Simulation summary

Experiment gives MgO (Fm-3m) an electron affinity of 1 eV. When rock-salt MgO (001) (thickness t = 12.6 Å) is calculated with HSE03, the E_vac − E_CBM is 1.45 eV.